{"compound": "ordered Mg0.375Zn0.625O", "space_group": "Pm", "system": "Pm site ordering, fraction of unlike pairs = 42%", "method": "SevenNet-l3i5 (machine-learned potential)", "formation enthalpy [eV atom⁻¹]": -1.89}
{"compound": "ordered Mg2Cd0.5Zn0.5As2", "space_group": "Pm", "system": "biaxially strained by -1.5% in the (100) plane", "method": "DFT (PBEsol)", "E(ε) − E(0) [meV per atom]": 3.157, "average in-plane stress (tensile positive) [GPa]": -1.595}
{"compound": "IrCo2", "space_group": "Immm", "method": "DFT (PBE)", "net magnetization [μB/atom]": 0.00}
{"compound": "NbZr2W3N6", "space_group": "P3m1", "method": "r2SCAN meta-GGA", "formation enthalpy [eV atom⁻¹]": -0.73}
{"compound": "NbAs", "space_group": "I41md", "system": "same cell size and shape as NbP", "method": "SevenNet-0 (machine-learned potential)", "lowest zone-center optical phonon frequency (negative if imaginary) [1/cm]": 113.2}
{"compound": "ordered CdS0.5Se0.5", "space_group": "P3m1", "method": "Stillinger-Weber (force field)", "arithmetic mean of the Voigt and Reuss shear moduli [GPa]": 35.97, "Hill Young's modulus E_H [GPa]": 89.22, "elastic constant C11 [GPa]": 107.1, "elastic constant C12 [GPa]": 34.42, "elastic constant C13 [GPa]": 30.06, "elastic constant C33 [GPa]": 111.5}
{"compound": "Mg7La", "space_group": "P4/mmm", "system": "biaxially strained by -1% in the (001) plane", "method": "PBE+SOC", "remark": "doubtful: it includes the strain energy of another functional's geometry", "E(ε) − E(0) [meV per atom]": 2.083}
{"compound": "W3ReSe8", "space_group": "Pmm2", "method": "DFT-LDA", "DOS within ~0.4 eV of E_F [states/eV per atom]": 0.212}
{"compound": "ordered Ta0.25Nb0.75C", "space_group": "P-6m2", "system": "biaxially strained by +2.4% in the (0001) plane", "method": "DFT (PBE)", "DOS within ~0.2 eV of E_F [states/eV per atom]": 0.492, "average in-plane stress (tensile positive) [GPa]": 11.27}
{"compound": "RbAgO", "space_group": "P4/nmm", "method": "revPBE+D3(BJ)", "hole eff. mass (directional harmonic avg.) [m₀]": 3.194}
{"compound": "Sr3RhCrO6", "space_group": "R-3c", "method": "PBE+U", "cell parameter a [Å]": 9.644, "c lattice constant [Å]": 11.17}
{"compound": "In2Ga2SSe3", "space_group": "P3m1", "system": "+2.4% biaxial strain in the (0001) plane", "method": "PBE+D3(BJ)", "cell parameter a [Å]": 3.943, "c lattice constant [Å]": 16.02, "mass per unit volume [g/cc]": 4.913, "average nearest-neighbor distance [Å]": 2.556, "minimum distance from S to its nearest neighbors [Å]": 2.451, "distance from S to its farthest first-shell neighbor [Å]": 2.451}
{"compound": "B3AsSb2", "space_group": "P3m1", "method": "DFT (PBEsol)", "elastic constant C33 [GPa]": 300.6, "elastic constant C44 [GPa]": 79.81, "VRH Poisson's ratio": 0.168, "empirical Vickers hardness estimate [GPa]": 14.69, "v_L (polycrystal) [km/s]": 6.412, "polycrystalline shear wave velocity [km/s]": 4.049}
{"compound": "HfZr2Nb2N5", "space_group": "Cm", "method": "DFT (PBE)", "DOS within ~0.2 eV of E_F [states/eV per atom]": 0.308}
{"compound": "In2AlSb3", "space_group": "I-4m2", "method": "rev-vdW-DF2", "cell volume per atom [A^3/atom]": 34.3}
{"compound": "ordered Hf0.5Ti0.5O2", "space_group": "P4/mmm", "method": "DFT (PBEsol)", "mass per unit volume [g/cc]": 8.144, "average nearest-neighbor distance [Å]": 2.112, "cell parameter a [Å]": 3.472, "c lattice constant [Å]": 4.911, "Ti-site bond length averaged over the 8 nearest neighbours [Å]": 2.105, "measured": "Hf0.5Ti0.5O2 (Pbcn): density = 7.21 g/cm³"}
{"compound": "RuIrO4", "space_group": "Cmmm", "method": "DFT-LDA", "DOS within ~0.2 eV of E_F [states/eV per atom]": 0.472, "arithmetic mean of the Voigt and Reuss shear moduli [GPa]": 105.1, "Hill Young's modulus E_H [GPa]": 284.4, "VRH Poisson's ratio": 0.354, "v_L (polycrystal) [km/s]": 6.911, "polycrystalline shear wave velocity [km/s]": 3.289}
{"compound": "PbBi2SnO6", "space_group": "R32", "method": "r2SCAN meta-GGA", "remark": "doubtful: it includes the strain energy of another functional's geometry", "formation enthalpy [eV atom⁻¹]": -1.21}
{"compound": "CaRuN2", "space_group": "R3m", "system": "on the lattice of PbRuN2", "method": "rev-vdW-DF2", "DOS within ~0.2 eV of E_F [states/eV per atom]": 0.360, "Fermi-surface average of v_F [10⁵ m/s]": 2.455}
{"compound": "MoRu", "space_group": "P4/mmm", "system": "same cell size and shape as NbRu", "method": "DFT (PBE)", "average nearest-neighbor distance [Å]": 2.757, "Mo-site bond length averaged over the 14 nearest neighbours [Å]": 2.938}
{"compound": "CoNiSi4", "space_group": "R-3m", "method": "DFT (PBEsol)", "formation enthalpy [eV atom⁻¹]": -0.56}
{"compound": "ordered InP0.5Sb0.5", "space_group": "P4/mmm", "method": "PET-MAD-S 1.6 (machine-learned potential)", "incompressibility [GPa]": 65}
{"compound": "HfZrTiSe6", "system": "sheet, +0.75% biaxial strain in its plane", "method": "DFT (PBEsol)", "E(ε) − E(0) [meV per atom]": 0.780, "mean in-plane stress (σ_xx + σ_yy)/2 (negative in compression) [N/m]": 0.603}
{"compound": "CsBrF6", "space_group": "R-3", "system": "-2.25% [0001] uniaxial strain, lateral dimensions fixed", "method": "WC", "calculated minimum direct band gap [eV]": 4.031}
{"compound": "wurtzite SiGe", "space_group": "P63mc", "system": "+2.4% biaxial strain in the (10-10) plane", "method": "GFN1-xTB (tight binding)", "E(ε) − E(0) [meV per atom]": 11.84, "average in-plane stress (tensile positive) [GPa]": 3.273}
{"compound": "ordered ZrGe0.5Si0.5O4", "space_group": "Cmm2", "method": "SevenNet-l3i5 (machine-learned potential)", "formation enthalpy [eV atom⁻¹]": -2.58}
{"compound": "Pb3S2Se", "space_group": "P-3m1", "method": "DFT (PBEsol)", "formation enthalpy [eV atom⁻¹]": -0.55}
{"compound": "YScO3", "space_group": "R-3c", "system": "external pressure of 4.5 GPa", "method": "r2SCAN meta-GGA", "cell parameter a [Å]": 5.612, "c lattice constant [Å]": 13.42, "mass per unit volume [g/cc]": 4.951, "average nearest-neighbor distance [Å]": 2.089, "minimum distance from O to its nearest neighbors [Å]": 2.067, "distance from O to its farthest first-shell neighbor [Å]": 2.174, "measured": "YScO3 (perovskite, Pnma) at ambient pressure: density = 4.931 g/cm³ (from unit-cell volume)"}
{"compound": "InPtZn", "space_group": "Imma", "system": "uniaxial strain ∥ [001]: -2.4%", "method": "DFT (PBEsol)", "cell volume per atom [A^3/atom]": 16.8}
{"compound": "Ni4GeSi3", "space_group": "R3", "method": "DFT (PBE)", "DOS within ~0.2 eV of E_F [states/eV per atom]": 0.368}
{"compound": "C14 TaMn2", "method": "DFT (PBEsol)", "cell parameter a [Å]": 4.747, "c lattice constant [Å]": 7.794, "mass per unit volume [g/cc]": 12.70, "average nearest-neighbor distance [Å]": 2.476, "minimum distance from Ta to its nearest neighbors [Å]": 2.775, "distance from Ta to its farthest first-shell neighbor [Å]": 2.920, "measured": "a = 4.852, c = 7.911 Å (MgZn2 type (C14))"}
{"compound": "ZnCr2O2Se2", "space_group": "Cm", "system": "spins ferromagnetic", "method": "PBE0", "maximum spin magnetic moment on a single atom [μ_B]": 2.645}